DFT results

ScInGeO (R3̄m, no. 166)
functional: GGA-PBEsol
formation energy: -1.1 eV/atom

spinel CuAl₅S₈
functional: GGA-PBE
formation energy: -1.0 eV/atom